DFT results

* Ni₃Bi₂Te₂ (nickel bismuth telluride) (C2/m), (001) surface plane, 11.5 Å thick film: HSE06 hybrid DFT computed E_gap 0.00 eV
* YAl intermetallic (Cmcm), (001) surface plane, 8.8 Å thick film: HSE06 hybrid DFT computed E_gap 0.00 eV
* Cu₃Sn intermetallic (I4/mmm): HSE06 hybrid DFT computed E_gap 0.00 eV; vs measured: Cu3Sn (phase not stated): band gap 0 eV (a metal, no gap)
* La₄Sc intermetallic, thin (110)-oriented layer, ≈8-Å-thick layer, film plane {100} in the underlying cubic frame: HISS computed E_gap 0.00 eV
* Ta₃Pd intermetallic (Cmmm), (100) surface plane, 6.9 Å thick film: HSE06 hybrid DFT computed E_gap 0.00 eV
* (112̄0)-oriented KBiSSe surface (R3m), 8.3 Å thick film: HSE12s computed E_gap 2.55 eV
* BeHg₃S₄ (beryllium mercury sulfide) (P4̄3m): AM05 computed E_gap 0.34 eV
* TaCu₂Al intermetallic (P4/mmm), (110) surface plane, 4.0 Å thick film: HSE06 hybrid DFT computed E_gap 0.00 eV
* ZrSnPtSe₃Te₃ (Cm): rVV10 computed E_gap 0.00 eV
* MnRuIrGe (manganese ruthenium iridium germanide) (F4̄3m), (110) surface plane, 6.3 Å thick film: r2SCAN meta-GGA computed E_gap 0.00 eV
* Pb₂CdO₂Cl₂ (C2/m): HSE06 hybrid DFT computed E_gap 3.35 eV
* PdNiF₆ (palladium nickel fluoride) (R3̄), (112̄0) surface plane, 4.9 Å thick film: HISS computed E_gap 4.73 eV